Calculated properties

Calculations on Au6NiZnO12 in #166 (temperature: 300, grain: 50) with Boltzmann equation in PET-MAD, on a structure that the potential relaxed and DFT didn't yield an off-diagonal share of the lattice thermal conductivity at 300 K in an MLIP-based BTE calculation of 1.59 %, a MLIP-BTE ratio of four-phonon to total scattering for heat-conducting modes at T = 300 K of 5.5 %, a phonon MFP at 50% of cumulative κ_L at 300 K from the Boltzmann transport equation with an MLIP of 195.8 nm, a lattice thermal conductivity κ_a at 300 K (Boltzmann transport, ML potential) of 20.51 W m⁻¹ K⁻¹, a κ_L along b at 300 K (BTE, MLIP) of 20.51 W m⁻¹ K⁻¹ and a κ_ph ∥ c (300 K, BTE, ML potential) of 20.67 W m⁻¹ K⁻¹.

With Meep, on r²SCAN, we obtain for CuOsRe3 in #164 a wire-grid polarizer extinction ratio at 365 nm of 42.0 dB and a wire-grid polarizer transmittance at 365 nm of 64 %.